{"compound": "K3BrCl2", "space_group": "P-3m1, No. 164", "method": "optB86b-vdW", "theoretical density [g cm⁻³]": 2.32, "signed distance to the hull of all other phases (positive above) [meV/atom]": 3}
{"compound": "rhombohedral Bi2Se3", "space_group": "R-3m", "method": "optB86b-vdW", "theoretical density [g cm⁻³]": 7.50, "signed distance to the hull of all other phases (positive above) [meV/atom]": -69, "experiment": "density 7.5 g/cm³ (hexagonal, 298 K)"}
{"compound": "ZnNiP4O12", "space_group": "C2/c", "method": "r²SCAN+U", "theoretical density [g cm⁻³]": 3.48, "signed distance to the hull of all other phases (positive above) [meV/atom]": 2}
{"compound": "Sn7Os3", "space_group": "Im-3m, No. 229", "method": "r²SCAN", "theoretical density [g cm⁻³]": 11.10, "signed distance to the hull of all other phases (positive above) [meV/atom]": 52, "cohesive energy (E_coh) [eV/atom]": 4.67, "density of states at the Fermi energy [per eV per atom]": 0.56}
{"compound": "zinc-blende InP", "space_group": "F-43m", "method": "r²SCAN+rVV10", "theoretical density [g cm⁻³]": 4.75, "signed distance to the hull of all other phases (positive above) [meV/atom]": -251, "cohesive energy (E_coh) [eV/atom]": 3.45, "experiment": "density 4.787 g/cm³ (300 K), cohesive energy 3.48 eV per atom"}
{"compound": "silver(II) chloride", "space_group": "C2/m, No. 12", "method": "r²SCAN+rVV10", "theoretical density [g cm⁻³]": 4.14, "signed distance to the hull of all other phases (positive above) [meV/atom]": 7, "cohesive energy (E_coh) [eV/atom]": 2.50}
{"compound": "PtY3", "space_group": "Pnma, No. 62", "method": "r²SCAN", "theoretical density [g cm⁻³]": 6.84, "signed distance to the hull of all other phases (positive above) [meV/atom]": -7, "cohesive energy (E_coh) [eV/atom]": 5.27, "density of states at the Fermi energy [per eV per atom]": 0.97}
{"compound": "ZnCa3", "space_group": "Cmcm, No. 63", "method": "r²SCAN", "theoretical density [g cm⁻³]": 2.25, "signed distance to the hull of all other phases (positive above) [meV/atom]": 1, "cohesive energy (E_coh) [eV/atom]": 2.06, "density of states at the Fermi energy [per eV per atom]": 0.92, "experiment": "density 2.2 g/cm³ (Re3B type, X-ray density, X-ray diffraction)"}
{"compound": "Cu2HgGeTe4", "space_group": "I-4", "method": "r²SCAN+rVV10", "theoretical density [g cm⁻³]": 6.69, "signed distance to the hull of all other phases (positive above) [meV/atom]": 16, "cohesive energy (E_coh) [eV/atom]": 2.99, "experiment": "Cu2HgGeTe4 (stannite, I-42m): density 6.783 g/cm³ (300 K, X-ray)"}
{"compound": "UMg2CaN4", "space_group": "I4/mmm, No. 139", "method": "r²SCAN", "theoretical density [g cm⁻³]": 6.32, "signed distance to the hull of all other phases (positive above) [meV/atom]": 52, "cohesive energy (E_coh) [eV/atom]": 5.09}
{"compound": "NaCaYMoO6", "space_group": "P21", "system": "no spin", "method": "r²SCAN", "theoretical density [g cm⁻³]": 4.50, "cohesive energy (E_coh) [eV/atom]": 5.86}
{"compound": "In2BeHg4Te8", "space_group": "I-4m2, No. 119", "method": "r²SCAN+rVV10", "theoretical density [g cm⁻³]": 6.96, "signed distance to the hull of all other phases (positive above) [meV/atom]": 16, "cohesive energy (E_coh) [eV/atom]": 2.43}
{"compound": "Fe3Ni13", "space_group": "P4/mmm", "method": "r²SCAN", "theoretical density [g cm⁻³]": 9.01, "signed distance to the hull of all other phases (positive above) [meV/atom]": 5, "cohesive energy (E_coh) [eV/atom]": 4.73, "density of states at the Fermi energy [per eV per atom]": 0.74}
{"compound": "Ti2AlO5", "space_group": "C2/m, No. 12", "method": "r²SCAN", "theoretical density [g cm⁻³]": 3.88, "signed distance to the hull of all other phases (positive above) [meV/atom]": 27, "cohesive energy (E_coh) [eV/atom]": 6.65, "density of states at the Fermi energy [per eV per atom]": 0.19}
{"compound": "BiPd2Po", "space_group": "P-6m2, No. 187", "method": "r²SCAN", "theoretical density [g cm⁻³]": 11.33, "signed distance to the hull of all other phases (positive above) [meV/atom]": -13, "cohesive energy (E_coh) [eV/atom]": 3.45, "density of states at the Fermi energy [per eV per atom]": 0.46}
{"compound": "CaSrBaP2", "space_group": "Cmc2_1, No. 36", "method": "r²SCAN+rVV10", "theoretical density [g cm⁻³]": 3.47, "signed distance to the hull of all other phases (positive above) [meV/atom]": 30, "cohesive energy (E_coh) [eV/atom]": 3.98}
{"compound": "La4GeTe3", "space_group": "Cmmm", "method": "r²SCAN", "theoretical density [g cm⁻³]": 6.23, "signed distance to the hull of all other phases (positive above) [meV/atom]": 2, "cohesive energy (E_coh) [eV/atom]": 5.01, "density of states at the Fermi energy [per eV per atom]": 0.43}
{"compound": "Fe2Bi5O12", "space_group": "C2/m, No. 12", "method": "r²SCAN", "theoretical density [g cm⁻³]": 8.61, "signed distance to the hull of all other phases (positive above) [meV/atom]": 43, "cohesive energy (E_coh) [eV/atom]": 4.15, "density of states at the Fermi energy [per eV per atom]": 0.20}
{"compound": "Mn2Ho2C3", "space_group": "C2/m, No. 12", "method": "r²SCAN", "theoretical density [g cm⁻³]": 8.59, "signed distance to the hull of all other phases (positive above) [meV/atom]": 25, "density of states at the Fermi energy [per eV per atom]": 0.35}
{"compound": "ZrHf2N4", "space_group": "C2/m, No. 12", "method": "r²SCAN", "theoretical density [g cm⁻³]": 8.99, "signed distance to the hull of all other phases (positive above) [meV/atom]": 12, "cohesive energy (E_coh) [eV/atom]": 7.21}
{"compound": "La2CrO6", "space_group": "C2/c", "method": "r²SCAN", "theoretical density [g cm⁻³]": 5.51, "signed distance to the hull of all other phases (positive above) [meV/atom]": -91, "cohesive energy (E_coh) [eV/atom]": 6.19}
{"compound": "Ga2Zn3CdAg2S8", "space_group": "P1, No. 1", "method": "r²SCAN", "theoretical density [g cm⁻³]": 4.50, "signed distance to the hull of all other phases (positive above) [meV/atom]": 8, "cohesive energy (E_coh) [eV/atom]": 3.31}
{"compound": "CrSc3O6", "space_group": "R-3, No. 148", "method": "r²SCAN+U", "theoretical density [g cm⁻³]": 4.13}
{"compound": "InPdEr", "space_group": "P-62m, No. 189", "method": "r²SCAN", "theoretical density [g cm⁻³]": 10.16, "signed distance to the hull of all other phases (positive above) [meV/atom]": -33, "density of states at the Fermi energy [per eV per atom]": 0.71}
{"compound": "SnHgAg2Se2S2", "space_group": "C2, No. 5", "method": "r²SCAN+rVV10", "theoretical density [g cm⁻³]": 6.09, "signed distance to the hull of all other phases (positive above) [meV/atom]": 28, "cohesive energy (E_coh) [eV/atom]": 3.02}
{"compound": "brannerite-type MnV2O6", "space_group": "C2/m", "method": "r²SCAN+U", "theoretical density [g cm⁻³]": 4.13, "signed distance to the hull of all other phases (positive above) [meV/atom]": -16}
{"compound": "Lu2NiSn2", "space_group": "C2/m", "method": "r²SCAN+rVV10", "theoretical density [g cm⁻³]": 9.92, "signed distance to the hull of all other phases (positive above) [meV/atom]": 28, "cohesive energy (E_coh) [eV/atom]": 4.88, "density of states at the Fermi energy [per eV per atom]": 0.65}
{"compound": "SnGa3Sr2", "space_group": "Fmmm, No. 69", "method": "r²SCAN", "theoretical density [g cm⁻³]": 5.12, "signed distance to the hull of all other phases (positive above) [meV/atom]": -11, "cohesive energy (E_coh) [eV/atom]": 3.19, "density of states at the Fermi energy [per eV per atom]": 0.23}
{"compound": "RbMn6O12", "space_group": "P-1", "method": "r²SCAN", "theoretical density [g cm⁻³]": 4.84, "signed distance to the hull of all other phases (positive above) [meV/atom]": -7, "cohesive energy (E_coh) [eV/atom]": 4.94}
{"compound": "NiMoB2", "space_group": "Pnma, No. 62", "method": "r²SCAN", "theoretical density [g cm⁻³]": 7.93, "signed distance to the hull of all other phases (positive above) [meV/atom]": 21, "cohesive energy (E_coh) [eV/atom]": 6.06, "density of states at the Fermi energy [per eV per atom]": 0.23}
{"compound": "CrAsS3", "space_group": "C2/m, No. 12", "method": "r²SCAN+rVV10", "theoretical density [g cm⁻³]": 3.54, "signed distance to the hull of all other phases (positive above) [meV/atom]": 90, "cohesive energy (E_coh) [eV/atom]": 3.73}
{"compound": "KBa4O5", "space_group": "Immm", "method": "r²SCAN+rVV10", "theoretical density [g cm⁻³]": 5.40, "signed distance to the hull of all other phases (positive above) [meV/atom]": 58, "cohesive energy (E_coh) [eV/atom]": 4.86, "density of states at the Fermi energy [per eV per atom]": 0.52}